First-principles data

crystal  symmetry  system  functional  remark  result
amorphous SiO₂ film surface with an areal OH density of 4.1/nm²  -  reaction O-H* + Ru(tmm)(CO)3 → O-Ru(CO)3(tmm·H)* (Ru(tmm)(CO)3 = tricarbonyl(trimethylenemethane)ruthenium) at a full inhibitor layer of acetic acid (bound by AcOH + OH* → C2H3O2* + H2O; 3.4 per nm²), less one molecule per cell,, 10 Pa gas pressure, 1.45 nm² cell  transition-state theory on rev-vdW-DF2//r2SCAN+rVV10  not checked against measurements; one patch of a glass that a learned potential made; the slab has a lower form; with estimated vibrations  kB T² d ln k/dT for the reaction from the adsorbed state at 250 °C 1.23 eV; log10(k/s⁻¹) from the adsorbed state at 250 °C 0.6; log10 of the back-reaction rate constant in s⁻¹ at 250 °C 3.7; log10 of the forward rate per site in s⁻¹ at 250 °C, ignoring the reverse reaction -8.8
rocksalt scandium arsenide  -  relaxed using the r2SCAN functional  PBEsol  -  areal ballistic conductance for transport normal to the (001) plane 0.182 ×10¹⁵ S/m²; areal ballistic conductance for transport normal to the (110) plane 0.187 ×10¹⁵ S/m²; areal ballistic conductance for transport normal to the (111) plane 0.191 ×10¹⁵ S/m²
gaseous BFCl  -  name: chlorofluoroboron  ωB97M-V without VV10//ωB97X-D3(BJ)  not checked against measurements  mean static electronic polarizability volume α′ 4.78 Å³
gas-phase ion-pair formation e⁻ + InMe2Br → InMe2⁺ + Br⁻ + e⁻  -  -  r2SCAN-D4//ωB97X-D3(BJ)  not checked against measurements  0 K thermochemical limit for the reaction 6.37 eV
m-hafnium oxide  -  (Hᵢ + Hᵢ) complex, charge -1, spin 1/2, about Ci symmetry, nucleus: O with 3 Hf at 2.04 to 2.10 Å and 2 H at 2.10 to 2.30 Å, 2.1 Å from the atom with the most spin, mean of 2 alike  PBEsol on HSE06 geometries  this charge is never the stable one  ¹⁷O isotropic hyperfine coupling constant -4.03 MHz; A_dip(¹⁷O) (A∥ = A_iso + 2A_dip) -1.39 MHz; ¹⁷O quadrupole coupling constant 0.90 MHz; spin density integrated over the atom's Voronoi cell 0.012 electrons
nickel monosilicide  Pnma, No. 62  Al diffusion via vacancies, at a Si lattice site with a paired Si vacancy, cell axes ordered b < a < c  PBEsol on r2SCAN geometries  the same calculation in r2SCAN missed its lab check; an upper bound  extrinsic diffusion activation energy (fixed vacancy concentration) 1.49 eV
silicon dangling bond back-bonded to three oxygen atoms near the interface of SiO₂ with Si₀.₇₅Ge₀.₂₅(001) coherently strained to Si  -  3.6 Å into the amorphous SiO2 from interface 2, total charge 0, reaction: Si• + HCl → Si-Cl + H  HSE06  one path at one site in one model; the released atom ends up bonded, not free; an end point may not be fully relaxed; not checked against measurements  Ea,fwd 0.41 eV; Ea,rev 1.70 eV; reaction energy ΔEr (EFS − EIS) -1.29 eV
amorphous phase of TiO₂  -  reaction Ti-O + H2 → Ti-H + H-O of one molecule with one Ti-O bond, typical-bond average, N = 3  r2SCAN on r2SCAN+rVV10 geometries  barely checked against measurements; a learned potential made the glass; probably about 0.2 eV too low, to judge by coupled cluster on molecules; the search is unsure in glasses with a metal; reducing the cations instead may be far more favourable; at some sites the attacked bond doesn't fully break; at some sites it includes a lasting rearrangement of the glass  saddle-point energy (isolated molecule + pristine glass taken as zero) 2.21 eV
gas-phase dissociation Zn(CH2Ph)Cl → ZnCl + CH2Ph  -  -  PBE0-D3(BJ)//ωB97X-D3(BJ)  not checked against measurements  BDE(0 K) 2.51 eV
adsorbate-free Si(100) with buckled Si-Si dimers in a p(2×2) arrangement  -  O atom (in C6H15O3Si; bonded to C and Si; one of 2 alike) of reacted Si(OEt)4 (split into C6H15O3Si (on Si) and C2H5O (on Si)), θ = 0.85 nm⁻²  HSE06 ΔSCF on r2SCAN+rVV10 geometries  its lab check passed, but had no case like this; other products may be lower  O 1s core-level binding energy (CLBE, from the surface's pre-adsorption vacuum level, aligned to one measured peak) 537.79 eV
amorphous HfO2 between Ti3AlC(001) electrodes  -  Hf atom (bonded to 6 O at 1.95 to 2.26 Å; 3.1 Å into the amorphous HfO2 from the electrode's outer plane) in a stack  PBEsol ΔSCF on r2SCAN geometries  atoms' shifts narrowly missed their lab check; one small model of the interface; the stack's own moments are left out; a final state screened by an electron from the metal, up to 1 eV under the poorly screened one; the oxide's binding energies are probably too high  offset of the solid's Fermi-referenced Hf 4f binding energy from the vacuum-referenced Hf 4f ionization energy of gaseous HfF₄ -8.20 eV
Si nitride Si-N bond cleavage by HF₂⁻ (SiF₃-N(SiH₃)₂ cluster, aqueous phase)  -  with 3 extra explicit water molecules and 1 M etchant, via an associative route  ωB97M-V/SMD//B3LYP-D4  this method missed its lab check; ωB97M-V's Si-N barriers are far below those from measured etch rates  gas-phase electronic contribution to ΔG‡ at 25 °C 63.7 kJ/mol; implicit-solvent correction to the activation free energy at 25 °C -35.2 kJ/mol; zero-point component ΔE_ZPE of the Gibbs activation energy at 25 °C -3.9 kJ/mol; finite-temperature enthalpy correction to the Gibbs free energy barrier (without ZPVE) at 25 °C -2.7 kJ/mol; -TΔS term in the Gibbs free energy barrier at 25 °C 5.0 kJ/mol
gas-phase DEA reaction CrS₃ + e⁻ → CrS₂⁻ + S  -  -  r2SCAN-D4//ωB97X-D3(BJ)  not checked against measurements  0 K thermochemical limit for the reaction 0.40 eV
intermediate of the gas-phase reaction Ru(C2H5)Cp(CO)2 + SiCl(OSiH3)3 → RuCpCl(CO)2 + Si(OSiH3)3(CH2CH3)  -  singlet, whose only reacting bonds are the old Ru-C and the new Si-C; second reactant: a molecular model of a chloride; surface modeled: silica  PW6B95-D3(BJ)//ωB97X-D3(BJ)  not checked against measurements  298 K enthalpy referenced to the isolated reactants 104.8 kJ/mol
a-In–Ga–Zn–O with cation ratio In:Ga:Zn = 1:4:1  -  O atom (of a hydroxyl; neighbours Ga at 2.01 Å (which has 5 O), Ga at 2.12 Å (6 O), In at 2.26 Å (5 O); H at 0.989 Å; 0.99 Å from the defect) at interstitial H (charge +1; as a hydroxyl; nearest metals Ga at 2.4 Å, Ga at 2.5 Å, Ga at 2.6 Å, Ga at 2.6 Å and In at 2.7 Å)  LAK ΔSCF on r2SCAN geometries  a learned potential made the glass; without the cell's charged background, about 0.2 eV higher per unit of positive charge  core-electron binding energy shift ΔCEBE of O 1s from the O mean in the defect-free film 1.62 eV
bare Cu(111) versus amorphous SiO2 with 4.1 OH per nm²  -  initial uptake of tris(dimethylamino)silane with no inhibitor, precursor at 10 Pa  transition-state theory on rev-vdW-DF2//r2SCAN+rVV10 (no better than guessing on published processes)  this method missed its lab check on sticking probabilities; first steps on ideal surfaces, not a film's selectivity; one patch of a glass that a learned potential made; the slab has a lower form; this approach missed its lab check on selectivity; uptake on Cu(111) may be too high  log10 of the Cu(111)/SiO₂ uptake rate ratio at 150 °C 2.6; log10 of the Cu(111)/SiO₂ uptake rate ratio at 250 °C 2.6; log10 of the Cu(111)/SiO₂ uptake rate ratio at 350 °C 2.4
amorphous InGaZnO4 with 6.9 OH per nm²  -  surface Zn atom (bonded to 4 O, and to F of the adsorbate; 1.3 Å below the adsorbate-free surface's top heavy atom) beside reacted F2 (split into F (on Ga and Zn) and F (on Ga)), coverage 0.86 per nm²  PBEsol ΔSCF on r2SCAN+rVV10 geometries  its lab check passed, but had no case like this; one small patch, and a learned potential made the glass; the surface is metastable, as it has a lower form; its calibration, in a metal, may not carry over; other products may be lower  Zn 2p3/2 core-level binding energy (CLBE, from the surface's pre-adsorption vacuum level, aligned to one measured peak) 1026.05 eV
diamond-cubic Ge  Fd-3m  Sn on Ge's site next to interstitial H, net spin 0 μB at charge +1 and 1 μB at charge 0, in a metastable form at charge +1  HISS  one charge is never the lowest (negative U); the pair isn't bound at some charges; one charge would lose its carrier to a band; such barriers missed their lab check, and real ones can be far lower  Marcus barrier for electron capture in charge state +1 2.14 eV; classical hole capture barrier at charge 0 from the configuration coordinate diagram 0.04 eV; Marcus barrier for hole capture in charge state 0 0.04 eV
corundum (alumina)  -  Cuᵢ, global-minimum configuration found for each charge state  DD-r2SCAN  the supercell may bias an open shell's anisotropy; not checked against measurements  minimum eigenvalue of the elastic dipole tensor P(q = +3), electron chemical potential at the VBM (positive for a defect that expands the host) 8.4 eV; median eigenvalue of Pij for q = +3 and EF = Ev (positive = lattice expansion) 8.4 eV; highest elastic dipole principal value for the defect with charge +3, Fermi level at the top of the valence band (expansion positive) 50.8 eV
reaction 14 Mo(s) + Mo(CO)6(g) → 6 Mo2C(s) + 3 MoO2(s)  -  -  r2SCAN+rVV10//rev-vdW-DF2  this method missed its lab check, putting depositions too far uphill  E_elec(products) − E_elec(reactants) -13.41 eV; ΔrG at 200 °C, pi = 1 bar for every gas -11.72 eV; ΔrG at 300 °C, pi = 1 bar for every gas -11.31 eV; ΔrG at 400 °C, pi = 1 bar for every gas -10.93 eV
monoclinic ZrO2  P21/c  As on O's site, charge +2, spin 1/2, on the O site with 3 Zr at a mean 2.09 Å, about C1 symmetry, nucleus: As with 1 O at 1.90 Å and 3 Zr at 2.58 to 2.86 Å, part of the defect and with the most spin  PBEsol on HSE06 geometries  this charge is never the stable one; the isotropic part lacks core polarization; in a test radical the isotropic part was over 25% off the all-electron value  ⁷⁵As isotropic hyperfine coupling constant a_iso 180 MHz; ⁷⁵As anisotropic hyperfine constant b (A∥ = a + 2b) 186 MHz
H₃PO₄-assisted hydrolysis of the Si–N bond in the silicon nitride cluster model Si(NH₂)₂F-NHSiH₃ in aqueous solution  -  with 3 extra explicit water molecules and 1 M etchant, via an associative route  ωB97M-V/C-PCM//B3LYP-D4  this method missed its lab check  Gibbs energy of the third reaction intermediate (adduct) minus the summed Gibbs energies of the individual reactants at 25 °C -34.4 kJ/mol; relative Gibbs energy of TS4 (2 H transfers, 25 °C, separated reactants taken as zero) -35.5 kJ/mol; ΔG for forming the fourth intermediate, an adduct, from the isolated reactants at 25 °C -57.3 kJ/mol; ΔG(TS5, Si-O breaking) at 25 °C relative to separated reactants 7.5 kJ/mol; free energy of intermediate 5 (adduct) at 25 °C with respect to the separated reactants -42.8 kJ/mol; Gibbs energy of the sixth transition state relative to the separated reactants (Si-O forms, 25 °C) 0.5 kJ/mol
dissociation of SiH₃CH₃* into SiH₂CH₃* and H* on the Si-terminated HfSi(210) surface (lattice parameters b < c < a)  -  -  optB88-vdW//rev-vdW-DF2  the same calculation in rev-vdW-DF2 missed its lab check  Ea from the adsorbed reactant 0.21 eV; apparent activation barrier, referenced to the gas-phase reactant -0.99 eV
dissociative electron ionisation of isolated Rh(O₂CH) (products: Rh⁺, O₂CH, 2 e⁻)  -  -  PBE0-D3(BJ)//ωB97X-D3(BJ)  not checked against measurements; an atom's spin-orbit lowering may be too small  0 K thermochemical limit for the reaction 11.04 eV
gas-phase reaction AsMe2(NEtMe) → AsMe2 + NEtMe  -  -  a collision-limit estimate on ωB97M-V//PBE0-D3(BJ)  not checked against measurements  log10(k∞,max/s⁻¹) at 200 °C -5.8; log10(k∞,max/s⁻¹) at 300 °C -1.4; log10(k∞,max/s⁻¹) at 400 °C 1.7
a-In–Ga–Zn–O with cation ratio In:Ga:Zn = 3:1:1  -  O atom (bonded to 2 In and 2 Zn at 2.01 to 2.15 Å), sample 2, generated by quenching, no defect introduced  r2SCAN with semicore states  such values missed their lab check; a learned potential made the glass  ¹⁷O quadrupole coupling constant (C_Q) 2.42 MHz
gas-phase dissociative ionization e⁻ + GaMe2(OSiH3) → GaMe2⁺ + SiH3O + 2 e⁻  -  -  PBE0-D3(BJ)//ωB97X-D3(BJ)  not checked against measurements  0 K thermochemical limit for the reaction 10.64 eV
gaseous CF3CF2CHF2  -  name: 1,1,1,2,2,3,3-heptafluoropropane  binary-encounter-Bethe (BEB) theory on Hartree-Fock orbitals with an ωB97M-V threshold  not checked against measurements; its ionization threshold is unsure  electron-impact TICS at 200 eV 10.0 Å²; electron-impact TICS at 500 eV 6.81 Å²; electron-impact TICS at 1000 eV 4.40 Å²
an O vacancy in amorphous In-Ga-Zn oxide (In:Ga:Zn = 2:1:2)  -  161-atom sample no. 2  HSE06 + transition-state theory with r2SCAN prefactors  a learned potential made the glass; not checked against measurements  base-10 logarithm of the defect diffusivity in cm²/s at 100 °C, Fermi energy at the conduction band edge, with trapping at charge 0 -19.8; base-10 logarithm of the defect diffusivity in cm²/s at 200 °C, Fermi energy at the conduction band edge, with trapping at charge 0 -15.9; base-10 logarithm of the defect diffusivity in cm²/s at 300 °C, Fermi energy at the conduction band edge, with trapping at charge 0 -13.3; base-10 logarithm of the defect diffusivity in cm²/s at 400 °C, Fermi energy at the conduction band edge, with trapping at charge 0 -11.6
layered hexagonal (held flat) GaN with Er on 8.33% of the cation sites  -  stress-free, one quasi-random Ga44Er4N48 cell  LDA  not checked against measurements  lattice constant a 3.338 Å; unit-cell edge c 4.656 Å
RhF₆ adsorbed on Si-terminated MnP-type RhSi(011) (axes b < a < c)  -  -  detailed balance with unit sticking on r2SCAN+rVV10//rev-vdW-DF2  the same calculation in rev-vdW-DF2 missed its lab check on binding energies  log10(k_des/s⁻¹) at 200 °C -56.8; log10(k_des/s⁻¹) at 300 °C -44.2; log10(k_des/s⁻¹) at 400 °C -35.4
hydrogen–lithium neutral-atom pair in isolation  -  pair energy minus the sum of the isolated-atom energies, lowest state found  scalar-relativistic Hartree-Fock  not checked against measurements  V(r = 1.2 Å) -0.583 eV